Task: estimate the WC+SOC result for Ba2Al (I4/mmm).
Answer: electronic density of states near the Fermi level (within about 0.4 eV) 0.925 states/eV per atom

Q: What does HSE06 give for a Mo_Sc center in ScZrS (P4/nmm) (sublattice concentration 1/8)?
A: The electronic density of states near the Fermi level (within about 0.4 eV) is 0.514 states/eV per atom.

Q: What does LDA give for a neutral Pt_Ni center in PtNiF2 (R-3m) (supercell of 36 atoms)?
A: The electronic density of states near the Fermi level (within about 0.4 eV) is 0.979 states/eV per atom, the spin polarization near EF is -18.92 %, the total spin magnetic moment of the cell is 14.7 μ_B and the largest local magnetic moment (spin contribution) is 1.577 μ_B.

Q: What does vdW-DF-cx give for Sr3MgCd3La (I4/mmm)?
A: The electronic density of states near the Fermi level (within about 0.4 eV) is 0.801 states/eV per atom.

Task: estimate the r2SCAN+rVV10+SOC result for a Sc_Ti center in TiRu2Ni2Al3 (Cm) (sublattice concentration 1/4).
Answer: electronic density of states near the Fermi level (within about 0.4 eV) 0.408 states/eV per atom

Q: What does PBEsol give for Zr2Al2Si2C5 (R-3m)?
A: The electronic density of states near the Fermi level (within about 0.4 eV) is 0.143 states/eV per atom.

Q: What does r2SCAN give for Mo3VSe8 (Pmm2)?
A: The electronic density of states near the Fermi level (within about 0.4 eV) is 0.337 states/eV per atom.

Task: estimate the LDA result for a La_Ba center in BaIrGa6 (P4/mmm) (sublattice concentration 1/4).
Answer: electronic density of states near the Fermi level (within about 0.4 eV) 0.375 states/eV per atom

Q: What does HSE03 give for TaNb5Co7 (R3m) (remark: doubtful: the cells may be in different spin or electronic states, so their differences needn't come from the stated change)?
A: The electronic density of states near the Fermi level (within about 0.4 eV) is 0.735 states/eV per atom.

Q: What does PBEsol give for Ni3In (P6_3/mmc)?
A: The electronic density of states near the Fermi level (within about 0.4 eV) is 1.164 states/eV per atom, the spin polarization near EF is -19.56 % and the largest local magnetic moment (spin contribution) is 0.180 μ_B.

Q: What does HSE06 give for BaTaRuAs2 (I-4m2)?
A: The electronic density of states near the Fermi level (within about 0.4 eV) is 0.357 states/eV per atom.

Task: estimate the PBEsol result for VW3N4 (Pmm2).
Answer: electronic density of states near the Fermi level (within about 0.4 eV) 0.501 states/eV per atom